HfO2/SiO2 on Si(001), Si atom (bonded to 1 O at 1.68 Å and 3 Si at 2.39 to 2.49 Å; 1.3 Å from the defect's centre; 0.3 Å into the Si from the Si/SiO2 interface at the channel's upper face) at an O vacancy (charge 0; 0.1 Å into the amorphous SiO2 from the Si/SiO2 interface at the channel's upper face) in a stack by HSE06 ΔSCF (remark: atoms' shifts narrowly missed their lab check; one small model of the interface; the frozen core made Si's shifts 12% too large in test molecules) → Si 2p binding energy shift with respect to the average in the interior of defect-free silicon 1.37 eV
SiO₂/4H-SiC(11-20) interface, Si atom (bonded to 3 O at 1.61 to 1.65 Å and 1 C at 1.82 Å; 1.3 Å from the defect's centre; 0.4 Å into the amorphous SiO2 from the interface) at a Si vacancy (charge -2; 0.7 Å into the 4H-SiC from the interface) in a stack by r2SCAN ΔSCF on HSE06 geometries (remark: atoms' shifts narrowly missed their lab check; one small model of the interface; atoms move off their sites; not converged with the cell's size; the frozen core made Si's shifts 12% too large in test molecules; includes this model's interface dipole) → Si 2p CLS vs. the mean BE inside defect-free 4H-SiC 0.48 eV
SiO₂ layer on the (110) surface of silicon, Si atom (bonded to 4 Si at 2.34 to 2.35 Å; 2.6 Å from the defect's centre; 8.7 Å into the Si from the interface) at interstitial H (charge -1; 8.4 Å into the Si from the interface) in a stack by r2SCAN ΔSCF on HSE06 geometries (remark: atoms' shifts narrowly missed their lab check; one small model of the interface; the frozen core made Si's shifts 12% too large in test molecules) → Si 2p binding energy shift with respect to the average in the interior of defect-free silicon -0.53 eV
fully strained Si₀.₅Ge₀.₅ epilayer on (001)-oriented silicon, Si atom (bonded to 2 Si at 2.34 to 2.42 Å and 1 Ge at 2.42 Å; 2.0 Å from the defect's centre; 6.4 Å into the Si0.5Ge0.5 from the interface) at a Si vacancy (charge -2; 7.7 Å into the Si0.5Ge0.5 from the interface) in a stack by r2SCAN ΔSCF on HSE06 geometries (remark: atoms' shifts narrowly missed their lab check; one small model of the interface; not converged with the cell's size; the frozen core made Si's shifts 12% too large in test molecules) → Si 2p chemical shift relative to the same atom in the absence of the defect -0.95 eV
rhombohedral LaAlO3 (R-3c), Mg on Al's site next to Si on Al's site, charge 0, atom: Si with 6 O at 1.75 to 1.83 Å, part of the defect by HSE06 ΔSCF on r2SCAN geometries (remark: such values missed their lab check; the frozen core may make Si's shifts 10 to 20% too large) → Si 2p core-level binding energy shift relative to substitutional Si on the Al site in charge state +1 -0.21 eV
Si4O5N2 on Si(001), Si atom (bonded to 2 N at 1.84 to 1.85 Å and 2 Si at 2.35 to 2.54 Å; 1.5 Å from the defect's centre; 1.4 Å into the amorphous Si4O5N2 from the interface) at an N vacancy (charge +1; 1.6 Å into the amorphous Si4O5N2 from the interface) in a stack by PBEsol ΔSCF on HSE06 geometries (remark: atoms' shifts narrowly missed their lab check; one small model of the interface; the frozen core made Si's shifts 12% too large in test molecules) → Si 2p chemical shift relative to the same atom in the absence of the defect -0.01 eV, initial-state contribution to the Si 2p core-level shift relative to the same atom without the defect 0.37 eV, contribution of final-state screening to the silicon 2p XPS shift compared with the same atom without the defect -0.38 eV
Si₀.₅Ge₀.₅(001) channel strained to Si with HfO₂/SiO₂ as gate dielectric, Si atom (bonded to 3 O at 1.62 to 1.67 Å and 1 Si at 2.50 Å; 1.4 Å from the defect's centre; 2.4 Å into the amorphous SiO2 from the Si0.5Ge0.5/SiO2 interface at the channel's upper face) at an O vacancy (charge 0; 2.3 Å into the amorphous SiO2 from the Si0.5Ge0.5/SiO2 interface at the channel's upper face) in a stack by r2SCAN ΔSCF on HSE06 geometries (remark: atoms' shifts narrowly missed their lab check; one small model of the interface; the alloy is an ordered stand-in; the frozen core made Si's shifts 12% too large in test molecules) → Si 2p chemical shift relative to the same atom in the absence of the defect -0.77 eV
Si₀.₇₅Ge₀.₂₅(001) channel strained to Si with HfO₂/SiO₂ as gate dielectric, Si atom (bonded to 1 H at 1.48 Å and 3 Si at 2.32 to 2.35 Å; bonded to the added H; 4.7 Å into the Si0.75Ge0.25 from the Si0.75Ge0.25/SiO2 interface at the channel's upper face) at N on Si's site with added H (charge 0; 3.2 Å into the Si0.75Ge0.25 from the Si0.75Ge0.25/SiO2 interface at the channel's upper face) in a stack by HSE06 ΔSCF (remark: atoms' shifts narrowly missed their lab check; one small model of the interface; the alloy is an ordered stand-in; the frozen core made Si's shifts 12% too large in test molecules) → Si 2p chemical shift relative to the same atom in the absence of the defect -0.34 eV
zinc-blende GaAs (F-43m), Si on As's site next to interstitial Li, charge 0, atom: Si with 4 Ga at 2.38 to 2.42 Å and 1 Li at 2.46 Å, part of the defect by r2SCAN ΔSCF (remark: such values missed their lab check; one k-point can split like atoms by about 0.3 eV; the frozen core may make Si's shifts 10 to 20% too large) → Si 2p core-level binding energy shift relative to substitutional Si on the Ga site in charge state +1 -2.59 eV, initial-state component of the Si 2p XPS chemical shift, referenced to silicon substituting for gallium in the +1 charge state -2.53 eV, final-state component of the Si 2p CLS (vs. Si_Ga with q = +1) -0.06 eV
SiO₂ on InGaZnO₄ (both amorphous, model 2), Si atom (bonded to 4 O at 1.59 to 1.68 Å; 2.8 Å from the defect's centre; 3.6 Å into the amorphous SiO2 from the interface) at an O vacancy (charge +2; 2.9 Å into the amorphous SiO2 from the interface) in a stack by HSE06 ΔSCF (remark: atoms' shifts narrowly missed their lab check; one small model of the interface; includes a wider rearrangement of the stack; atoms move off their sites; the frozen core made Si's shifts 12% too large in test molecules) → Si 2p chemical shift relative to the same atom in the absence of the defect 0.64 eV
SiO2 on Si3N4, Si atom (bonded to 2 O at 1.65 to 1.66 Å and 2 N at 1.70 to 1.71 Å; 1.6 Å from the defect's centre; 1.3 Å into the amorphous Si3N4 from the interface) at an O vacancy (charge +2; 0.2 Å into the amorphous SiO2 from the interface) in a stack by PBEsol ΔSCF on HSE06 geometries (remark: atoms' shifts narrowly missed their lab check; one small model of the interface; the defect has rebonded away from its first site; the frozen core made Si's shifts 12% too large in test molecules; not converged with the cell's size) → Si 2p core-level shift with respect to the mean binding energy in the interior of a-Si₃N₄ without the defect 2.02 eV, initial-state term of the Si 2p XPS chemical shift, measured from the mean peak position within the amorphous Si₃N₄ layer of the model without the defect 1.71 eV
layer of (100)-oriented o-HfO₂ with an amorphous SiO₂ underlayer, Si atom (bonded to 4 O at 1.60 to 1.67 Å; 2.3 Å from the defect's centre; 1.7 Å into the amorphous SiO2 from the interface) at interstitial H (charge +1; 1.4 Å into the amorphous SiO2 from the interface) in a stack by r2SCAN ΔSCF on HSE06 geometries (remark: atoms' shifts narrowly missed their lab check; one small model of the interface; the frozen core made Si's shifts 12% too large in test molecules) → Si 2p chemical shift relative to the same atom in the absence of the defect 1.28 eV